formula  symmetry  case  functional  remark  result
Sc₅Al₂P₇  C2/m  -  LDA  -  near-Fermi-level density of states (DOS, window half-width ≈ 0.4 eV) 0.177 states/eV per atom
Hf₃ReS₄Se₄  P3m1  4 GPa  SCAN  -  near-Fermi-level density of states (DOS, window half-width ≈ 0.4 eV) 0.278 states/eV per atom; spin polarization around the Fermi energy 5.58 %; largest on-site spin moment 0.329 μB
PdNiSi₂  P2₁/m  under biaxial strain of -0.75% in the (001) plane  PBEsol  -  near-Fermi-level density of states (DOS, window half-width ≈ 0.4 eV) 0.282 states/eV per atom; elastic strain energy 1.634 meV per atom; mean in-plane normal stress in the tension-positive convention -2.536 GPa
FeCl₂  C2/m  lattice fixed to that of MnCl₂  LDA  doubtful  near-Fermi-level density of states (DOS, window half-width ≈ 0.4 eV) 1.198 states/eV per atom
RuPt₃Ni₄Si₈  Pm  -  PBE  -  near-Fermi-level density of states (DOS, window half-width ≈ 0.4 eV) 0.319 states/eV per atom
HfWC₂  R3̄m  -  TPSS  -  near-Fermi-level density of states (DOS, window half-width ≈ 0.4 eV) 0.280 states/eV per atom
CoNi₃Si₈  P4/mmm  -  LDA  -  near-Fermi-level density of states (DOS, window half-width ≈ 0.4 eV) 0.186 states/eV per atom
Au5Ag6In3  P3m1  -0.75% biaxial strain in the (0001) plane  PBEsol  -  near-Fermi-level density of states (DOS, window half-width ≈ 0.4 eV) 0.267 states/eV per atom; mean in-plane normal stress in the tension-positive convention -1.024 GPa
CsKWF₆  I4̄m2  -  WC  doubtful  near-Fermi-level density of states (DOS, window half-width ≈ 0.4 eV) 0.851 states/eV per atom
ordered Ta₀.₇₅Nb₀.₂₅C  Cmmm  -  r2SCAN  -  near-Fermi-level density of states (DOS, window half-width ≈ 0.4 eV) 0.302 states/eV per atom
HfV5N6  P-6m2  on the lattice of HfNb5N6  PBE  -  near-Fermi-level density of states (DOS, window half-width ≈ 0.4 eV) 0.543 states/eV per atom
Hf3NbO8  Pm-3m  -3% biaxial strain in the (001) plane  PBEsol  doubtful: the average over energy may be far from the value at the Fermi level itself, and can even change the other way  near-Fermi-level density of states (DOS, window half-width ≈ 0.4 eV) 0.308 states/eV per atom